First-principles data

| crystal | space group | system | theory | D(E) averaged from about 0.4 eV below to about 0.4 eV above EF [states/eV per atom] | electron spin polarization in an energy window around EF [%] | M_tot per cell [μB] | largest local magnetic moment (spin contribution) [μB] |
|---|---|---|---|---|---|---|---|
| Ni₂Pt₂Co₃ | I4/mmm, No. 139 | Ag at the Pt position (Ag_Pt), Ag doping level: 25% | r2SCAN meta-GGA | 0.978 | -68.76 | 15.52 | 2.071 |